MgAlInGeO6 in R3 / MACE-MPA-0 (machine-learned potential) / heat of formation: -2.34 eV/atom
Na2CuPS4 in I-42m / PBEsol / strong-absorption onset (α = 10 μm⁻¹): 1.923 eV / 589 nm reflectivity: 27.55 % / index of refraction n for 589 nm light: 2.922 / absorption index k at 589 nm: 0.866 / index of refraction n for 193 nm light: 2.152 / absorption index k at 193 nm: 1.067
V3Ir2 in P4/mmm / LDA / density of states within about 0.2 eV of the Fermi energy: 0.976 states/eV per atom
ZnRh2Se4 in C2/m / r2SCAN / heat of formation: -0.49 eV/atom
AgPd5AlGa in I4mm, on the lattice of MgPd5AlGa / SCAN / density of states within about 0.2 eV of the Fermi energy: 0.367 states/eV per atom
SnGe2SeTe2 in Immm / LDA (remark: doubtful: the gap is so narrow that the bands may be crossed or inverted) / theoretical band gap: 0.11 eV
B1 TlCl, +2% biaxial strain in the (110) plane, other dimensions held / GAM (remark: without LO-TO splitting) / highest optical phonon frequency at Γ: 57 1/cm [measured: unstrained TlCl (Pm-3m): zone-centre TO phonon = 63 cm⁻¹ (infrared reflectivity oscillator fit)]
KCdCrBr6 in P312, +0.5% biaxial strain in the (0001) plane / PBEsol+DMFT / highest long-lived on-site d-electron moment in the paramagnetic (PM) phase: 3.164 μ_B / maximum equal-time d-shell moment: 3.332 μ_B
Al3In3Sb4As2 in P3m1 / HSE06 / theoretical lowest direct band-gap energy E_dir: 0.374 eV
Mg2Hg3S5 in I-4m2 / PET-MAD-S 1.6 (machine-learned potential) / heat of formation: -0.80 eV/atom
NbFeIr2 in P4/mmm / r2SCAN (remark: doubtful) / G_VRH: 118.2 GPa / modulus of elasticity (Hill average): 308.1 GPa / c11: 342.7 GPa / c12: 187.2 GPa / c13: 223.0 GPa / c33: 415.0 GPa
ZnIn2GeO6 in P-6m2 / AM05 (remark: doubtful: it includes the strain energy of another functional's geometry) / heat of formation: -1.40 eV/atom